DFT results

When the (100) surface of ZrSnO4 (I-4m2) (7.9 Å film) is calculated with HSE06 hybrid DFT, the calculated smallest direct gap is 4.650 eV.
When a neutral Ir vacancy in Mg4IrPdIn2 (P-6m2) (32-atom cell, from the pure elements) is calculated with r2SCAN meta-GGA, the formation energy is 1.88 eV.
We ran r2SCAN meta-GGA on a neutral Si-on-Rh antisite (12-fold site) in Ce4Rh12Si (Im-3m) (34-atom cell, from the pure elements) and found that its formation energy is -0.99 eV.
When a (010) slab of MgTi4N5 (Immm) (film thickness 8.4 Å) is calculated with HSE06 hybrid DFT, the density of states within about 0.2 eV of the Fermi level is 0.233 states/eV per atom.
When CsRbGeCl3Br (Amm2) is calculated with DFT-LDA, the mean electron effective mass is 0.26 electron masses.
We ran DFT (PBEsol) on CoCuIn3 (P3m1) and found that its density of states within about 0.2 eV of the Fermi level is 0.387 states/eV per atom, its shear modulus (Hill average) is 48.76 GPa, its Young's modulus (Hill average) is 126.2 GPa, its elastic constant C11 is 157.9 GPa, its elastic constant C12 is 80.53 GPa and its elastic constant C13 is 59.42 GPa.
When a (010) slab of CsKC2 (Pnma) (film thickness 11.7 Å) is calculated with rev-vdW-DF2, the ionization potential is 3.48 eV.
We ran DFT (PBEsol) on a neutral vacant Pt site (site 3 of 3) in La2Pt4ZnGa3 (P-4m2) (30 atoms/cell) and found that its density of states within about 0.4 eV of the Fermi level is 0.615 states/eV per atom.
We ran DFT (PBEsol) on Ta2RuRhCo2Al2 (P-4m2) and found that its calculated band gap is 0.00 eV.
When a (100) slab of PdAuAg4 (C2/m) (film thickness 12.8 Å) is calculated with PET-OMat-S (machine-learned potential), the surface energy is 0.90 J/m².
When a neutral vacant Al site in Ga3AlSe4 (P6_3mc) (48 atoms per supercell, pure elements as reference) is calculated with PET-OMAD-S+D3(BJ) (machine-learned potential), the formation energy is 2.91 eV.
We ran PET-MAD-S 1.6+D3(BJ) (machine-learned potential) on K2SBrCl5 (I4mm) and found that its transverse speed of sound in a polycrystal is 2.129 km/s and its elastic Debye temperature is 238.8 K.
When FrCrSe2 (R-3m) is calculated with r2SCAN meta-GGA, the hole mass (harmonic mean over directions) is 0.594 m_e and the largest spin moment on one atom is 3.181 μB.
We ran DFT (PBEsol) on Sr4Ca4Si3Ge (I4mm) and found that its formation energy is -0.47 eV per atom.
When a (110) slab of Ca2Ti3O8 (C2/m) (film thickness 15.7 Å) is calculated with r²SCAN+D3(BJ), the surface energy is 1.17 J/m².
When a Zr substitutional on Ta (site 1 of 3) in Ta7Nb (I4/mmm) (3.57% Zr-doped) is calculated with r2SCAN meta-GGA, the density of states within about 0.4 eV of the Fermi level is 1.311 states/eV per atom.
When a neutral N interstitial in Ti3Rh2NiGaAl2 (Amm2) (27-atom cell) is calculated with r2SCAN meta-GGA, the density of states within about 0.4 eV of the Fermi level is 0.490 states/eV per atom.
We ran r2SCAN meta-GGA on a neutral vacant Pd site (11-fold site) in Pd5SnGe (P4/mmm) (28 atoms/cell) and found that its mean outward shift of the defect site's first shell of neighbours is -0.046 Å and its largest shift of a host atom is 0.079 Å.
We ran MACE-MPA-0+D3(BJ) (machine-learned potential) on Br substituting for S (site 1 of 5) in Sn3Pt2S10 (C2/m) (1 in 30) and found that its substitution energy is -0.19 eV.
We ran PET-OMat-S (machine-learned potential) on CoPt2Cu (R-3m) and found that its lowest optical phonon at the zone centre (negative if imaginary) is 54.56 cm⁻¹.
When FeNi4 (I4/m) is calculated with MACE-MPA-0 (machine-learned potential), the volume is 11.1 Å³ per atom.
We ran DFT (PBEsol) on a neutral H interstitial in Ti5Ru4Al (P4/mmm) (40 atoms per supercell, pure elements as reference) and found that its formation energy is 0.20 eV.
We ran rVV10 on a sheet of Mo4S5Se2Te (Pm) (2 layers) (remark: doubtful) and found that its electron affinity is 3.99 eV.
We ran rev-vdW-DF2 on a neutral Cl vacancy (1-fold site) in MnGe2Cl6 (C2/m) (27-atom cell) and found that its net spin moment of the cell is 14 μB and its largest spin moment on one atom is 4.241 μB.